DFT results

formula & symmetry & case & theory & result \\
\hline
TaN & Fm-3m & free-standing 1.91 nm thick (111) film, 15 atomic layers, both faces Ta-terminated, 300 K, current along [10-1], by projection on atomic spheres & r2SCAN & G_layer/G_total (ballistic, layer 7 from the top, Ta) 11.2 %; G_layer/G_total (ballistic, layer 8 from the top, N) 1.9 % \\
WSi2 & #139 & unsupported (001) film with a thickness of 3.12 nm, made, atomic layers: 24, termination: Si on W (both surfaces), as-cut outer layer spacing: 1.29 Å, temperature: 300 K, current direction: [010], projection: atomic spheres & r2SCAN & G_layer/G_total (ballistic, layer 7 from the top, Si) 0.7 %; G_layer/G_total (ballistic, layer 8 from the top, W) 7.3 %; G_layer/G_total (ballistic, layer 9 from the top, Si) 0.6 %; G_layer/G_total (ballistic, layer 10 from the top, Si) 0.8 %; G_layer/G_total (ballistic, layer 11 from the top, W) 7.4 %; G_layer/G_total (ballistic, layer 12 from the top, Si) 0.7 % \\